Simulation summary

HfCl4 adsorbed on a full inhibitor layer of p-toluidine (bound by toluidine → C7H8N* + ½ H2; 4.0 per nm²) on bare Cu(111) (1.48 nm² cell) was studied in optB88-vdW//r2SCAN+rVV10 (remark: not checked against measurements), where its molecular adsorption energy (negative if bound) equals -0.47 eV.

Within rev-vdW-DF2//r2SCAN+rVV10, HfCl4 adsorbed on a full inhibitor layer of methanethiol (bound by MeSH + OH* → CH3S* + H2O; 3.3 per nm²) on a-HfO2 with an OH site density of 6.7 sites/nm² (lateral cell area: 1.19 nm²) (remark: not checked against measurements; includes a rearrangement of the surface; one patch of a glass that a learned potential made) is found to have a molecular adsorption energy (negative if bound) of -1.26 eV.

Within rev-vdW-DF2//r2SCAN+rVV10, MoO2Cl2 adsorbed on Co(0001) surface with a full monolayer of hydrogen adsorbed at fcc sites (lateral cell area: 0.84 nm²) (remark: not checked against measurements) is found to have a molecular adsorption energy (negative if bound) of -0.37 eV.

Within optB88-vdW//r2SCAN+rVV10, tricarbonyl(trimethylenemethane)ruthenium adsorbed on W(110) with a (2×1) array of threefold-coordinated O adatoms at a coverage of 0.5 ML (lateral cell area: 1.13 nm²) (remark: not checked against measurements; a bond of the adsorbed molecule is much longer than in the gas; a lower, reacted state exists) is found to have a molecular adsorption energy (negative if bound) of -0.75 eV.